crystal & space group & observed & functional & remark & enthalpy of formation [eV/atom] \\
\hline
Cd3 O8 Sc2 Si1 & #8 & - & LDA & - & -2.40 \\
Hf4 Nb1 & #164 & - & PET-OMat-S (machine-learned potential) & - & 0.09 \\
Hf2MoN3 & P-3m1 & - & PET-OMAD-S (machine-learned potential) & - & -1.39 \\
laffittite (AgHgAsS3) & - & - & MACE-MPA-0 (machine-learned potential) & - & -0.12 \\
Al1 N3 Sc1 Y1 & #44 & - & WC & doubtful: it includes the strain energy of another functional's geometry & -1.84 \\
Mg3 Se1 Te2 & #44 & - & PBEsol+D3(BJ) & doubtful: it includes the strain energy of another functional's geometry & -0.88 \\
B1 N1 & #187 & B1 N1 (hexagonal, P63/mmc): formation enthalpy -60.7 kcal/mol (298 K, combustion calorimetry) & rev-vdW-DF2 & - & -1.37 \\
Au1 Cl4 Lu1 & #12 & - & RPBE & doubtful: it includes the strain energy of another functional's geometry & -1.40 \\
F4 Fe1 Mn1 & #65 & - & PBE & - & -2.15 \\
Al1 As1 Ga1 N1 & #160 & - & PET-OMAD-S (machine-learned potential) & - & -0.27 \\
RuO2 & Pa-3 & RuO2 (P42/mnm): formation enthalpy -72 kcal/mol (298 K) & SevenNet-0 (machine-learned potential) & - & -0.96 \\
O15 Pb5 V4 Zr1 & #25 & - & PBE+U & - & -2.27 \\